Simulation summary

ordered Zr1.75Ti0.25Si (No. 38) / r²SCAN / mean interatomic distance between titanium and its 15 nearest neighbouring atoms: 3.173 Å